{"compound": "W", "space_group": "Pm-3n", "system": "H trapped at a vacancy, the lowest of the inequivalent W sites, H next to 4 W", "method": "RPBE on rescaled r2SCAN geometries", "binding energy of interstitial hydrogen to the vacancy excluding ZPE (positive for attraction) [eV]": 0.87, "vacancy trap binding energy for the hydrogen interstitial (attraction positive, r2SCAN ZPVE included) [eV]": 0.96}